{"compound": "BaF10Sn2", "space_group": "C2/c", "method": "DFT (r2SCAN)", "shear modulus [GPa]": 14.8, "Young's modulus [GPa]": 38.8, "Poisson ratio": 0.31, "density [g/cm³]": 5.05, "hydrostatic bulk modulus [GPa]": 33.2, "universal anisotropy index": 1.9}
{"compound": "CrF6Sc", "space_group": "Fm-3m", "method": "r2SCAN+U", "shear modulus [GPa]": 50.9, "Young's modulus [GPa]": 132, "Poisson ratio": 0.30, "density [g/cm³]": 2.92, "hydrostatic bulk modulus [GPa]": 110, "universal anisotropy index": 4.6}
{"compound": "Zn4In2O7", "space_group": "P63/mmc", "method": "DFT (r2SCAN)", "shear modulus [GPa]": 48.0, "Young's modulus [GPa]": 130, "Poisson ratio": 0.36, "density [g/cm³]": 6.11, "hydrostatic bulk modulus [GPa]": 150, "universal anisotropy index": 0.30}
{"compound": "Y2MnFeSi2", "space_group": "P-4m2", "method": "DFT (r2SCAN)", "shear modulus [GPa]": 58.3, "Young's modulus [GPa]": 143, "Poisson ratio": 0.23, "density [g/cm³]": 5.10, "hydrostatic bulk modulus [GPa]": 87.1, "universal anisotropy index": 0.48}
{"compound": "AgGa2Sc2", "space_group": "P4/mbm", "method": "DFT (r2SCAN)", "shear modulus [GPa]": 55.5, "Young's modulus [GPa]": 138, "Poisson ratio": 0.24, "density [g/cm³]": 5.94, "hydrostatic bulk modulus [GPa]": 89.9, "universal anisotropy index": 0.57}
{"compound": "CoIr2V", "space_group": "P4/mmm", "method": "DFT (r2SCAN)", "shear modulus [GPa]": 175, "Young's modulus [GPa]": 433, "Poisson ratio": 0.24, "density [g/cm³]": 15.8, "hydrostatic bulk modulus [GPa]": 278, "universal anisotropy index": 0.49}
{"compound": "O20Sn9Ti", "space_group": "C2/m", "method": "DFT (r2SCAN)", "shear modulus [GPa]": 99.9, "Young's modulus [GPa]": 259, "Poisson ratio": 0.29, "density [g/cm³]": 6.67, "hydrostatic bulk modulus [GPa]": 206, "universal anisotropy index": 1.6}
{"compound": "Ge2HoRh2", "space_group": "I4/mmm", "method": "DFT (r2SCAN)", "shear modulus [GPa]": 70.7, "Young's modulus [GPa]": 183, "Poisson ratio": 0.30, "density [g/cm³]": 9.95, "hydrostatic bulk modulus [GPa]": 149, "universal anisotropy index": 0.20}
{"compound": "Ti2FeRh9", "space_group": "P4/mmm", "method": "DFT (r2SCAN)", "shear modulus [GPa]": 136, "Young's modulus [GPa]": 345, "Poisson ratio": 0.27, "density [g/cm³]": 10.8, "hydrostatic bulk modulus [GPa]": 250, "universal anisotropy index": 0.56}
{"compound": "Au2Ga2Sn", "space_group": "P63/mmc", "method": "DFT (r2SCAN)", "shear modulus [GPa]": 26.1, "Young's modulus [GPa]": 71.2, "Poisson ratio": 0.36, "density [g/cm³]": 10.6, "hydrostatic bulk modulus [GPa]": 87.4, "universal anisotropy index": 0.80}
{"compound": "Co4PdPt5", "space_group": "P4/mmm", "method": "DFT (r2SCAN)", "shear modulus [GPa]": 92.4, "Young's modulus [GPa]": 245, "Poisson ratio": 0.32, "density [g/cm³]": 16, "hydrostatic bulk modulus [GPa]": 229, "universal anisotropy index": 1.5}
{"compound": "FeSc3Y", "space_group": "Pm-3m", "method": "DFT (r2SCAN)", "shear modulus [GPa]": 28.1, "Young's modulus [GPa]": 71.9, "Poisson ratio": 0.28, "density [g/cm³]": 3.85, "hydrostatic bulk modulus [GPa]": 54.1, "universal anisotropy index": 0.42}
{"compound": "Ca2Mg3Sr", "space_group": "P4/mmm", "method": "DFT (r2SCAN)", "shear modulus [GPa]": 13.5, "Young's modulus [GPa]": 34.3, "Poisson ratio": 0.27, "density [g/cm³]": 2.01, "hydrostatic bulk modulus [GPa]": 24.3, "universal anisotropy index": 3.8}
{"compound": "monoclinic ClKO3", "measured": "density = 2.34 g/cm³ (290 K)", "method": "DFT (r2SCAN)", "shear modulus [GPa]": 10.4, "Young's modulus [GPa]": 26.4, "Poisson ratio": 0.27, "density [g/cm³]": 2.39, "hydrostatic bulk modulus [GPa]": 17.9, "universal anisotropy index": 1.2}
{"compound": "V4GaSnN2", "space_group": "P-6m2", "method": "DFT (r2SCAN)", "shear modulus [GPa]": 68.6, "Young's modulus [GPa]": 173, "Poisson ratio": 0.26, "density [g/cm³]": 6.80, "hydrostatic bulk modulus [GPa]": 121, "universal anisotropy index": 0.18}
{"compound": "BaNd2O4", "space_group": "Pnma", "method": "DFT (r2SCAN)", "shear modulus [GPa]": 50.6, "Young's modulus [GPa]": 130, "Poisson ratio": 0.29, "density [g/cm³]": 6.76, "hydrostatic bulk modulus [GPa]": 97.3, "universal anisotropy index": 0.21}